DFT-r2SCAN gives Ba2HfO4 (I4/mmm) a volume of 17 Å³/atom.
G0W0 with the Bethe-Salpeter equation (from r²SCAN) predicts that C6N4OSe4 (Cm) has an energy of the lowest direct exciton by G0W0 and the Bethe-Salpeter equation of 1.34 eV, a calculated binding energy of the exciton that the optical gap counts of 0.72 eV and a binding energy of the lowest singlet exciton on G0W0's levels of 0.72 eV.
DFT-r2SCAN predicts that FePd6Sn (Fm-3m) has an energy of formation of -0.3 eV/atom.
r²SCAN+U gives As2Co3O8 (Amm2) a volume of 12 Å³/atom.
DFT-HSE06 gives INaO3 (R3c) a calculated band gap of 4.0 eV.
r²SCAN+rVV10 gives Ir2MoO7 (P21/c) a density of 8.88 g/cm³ and an energy above competing phases of 29 meV/atom.
the Wannier-Mott model (on r²SCAN's masses and permittivity) gives AgGaS4Zn2 (Pmn21) (remark: by the Wannier-Mott model) a calculated binding energy of the exciton that the optical gap counts of 0.06 eV.
r²SCAN+rVV10 predicts that WSe5 (P-1) has an energy of formation of -0.3 eV/atom.
DFT-PBEsol predicts that GaMn6Nb4Zn (P-3m1) has a shear modulus of 68 GPa and a Young's modulus of 186 GPa.
DFT-r2SCAN predicts that OsV2O6 (P-421m) has a shear modulus of 111 GPa and a Young's modulus of 291 GPa.
r²SCAN+DMFT at 600 K with a fixed double counting gives MoTi2 (I4/mmm) (double counting: fixed, bands: r2scan, kelvin: 600) a magnetic ions' share of the states at the poorer edge of the gap by DMFT, taken as 0 if there is no gap or a wide band sets it of 0.00 %.
DFT-r2SCAN gives Ca3Ag4Si3 (Cmc21) a density of 4.87 g/cm³, an energy above competing phases of 35 meV/atom, a cohesive energy of 3.54 eV/atom and a states at Fermi level of 0.27 per eV per atom.
DFT-r2SCAN gives CaHf2N4Zn (C2/m) an energy of formation of -1.5 eV/atom.
r²SCAN+U+rVV10 gives Cr3O12Si4 (P21) (remark: the magnetic order is undecided) a net moment of 0.1 μB/atom.
r²SCAN+U predicts that CaMg7O14V6 (R-3) has a shear modulus of 118 GPa and a Young's modulus of 286 GPa.
DFT-r2SCAN gives F9GeNOTi (P213) a net moment of 0.0 μB/atom.